r2SCAN meta-GGA run on Ta (tantalum metal) in Im3̄m, pulled along [100] under a steady isostatic pressure of 4 GPa, otherwise free to deform, stress and strain zeroed after pressurization finished: deformation enthalpy at 1% elongation = 0.8 meV atom⁻¹, deformation enthalpy at 2.5% elongation = 5.0 meV atom⁻¹, deformation enthalpy at 5% elongation = 19.8 meV atom⁻¹, deformation enthalpy at 7.5% elongation = 42.4 meV atom⁻¹, deformation enthalpy at 10% elongation = 70.5 meV atom⁻¹, deformation enthalpy at 12.5% elongation = 103.3 meV atom⁻¹
r2SCAN meta-GGA run on Rh in Fm-3m, under a constant hydrostatic pressure of 4 GPa, in shear on (111) along [11-2], other stresses relaxed, stress and strain counted from the hydrostatic state finished: strain enthalpy ΔH at shear strain γ = 1.4% = 1.2 meV atom⁻¹, strain enthalpy ΔH at shear strain γ = 3.5% = 7.5 meV atom⁻¹, strain enthalpy ΔH at shear strain γ = 7% = 28.7 meV atom⁻¹, strain enthalpy ΔH at shear strain γ = 10.5% = 60.2 meV atom⁻¹, strain enthalpy ΔH at shear strain γ = 12.2% = 78.5 meV atom⁻¹, strain enthalpy ΔH at shear strain γ = 14% = 97.6 meV atom⁻¹
r2SCAN meta-GGA run on TiN in Fm-3m, under a constant hydrostatic pressure of 8 GPa, in tension along [111], other stresses relaxed, stress and strain counted from the hydrostatic state finished: deformation enthalpy at 15% elongation = 278.2 meV atom⁻¹, deformation enthalpy at 17.5% elongation = 371.8 meV atom⁻¹
r2SCAN meta-GGA run on Mo in Im-3m, under a constant hydrostatic tension of 2 GPa, in shear on (112) along [-1-11], other stresses relaxed, stress and strain counted from the hydrostatic state finished: strain enthalpy ΔH at shear strain γ = 17.5% = 177.8 meV atom⁻¹, strain enthalpy ΔH at shear strain γ = 19.2% = 206.8 meV atom⁻¹, strain enthalpy ΔH at shear strain γ = 21% = 235.1 meV atom⁻¹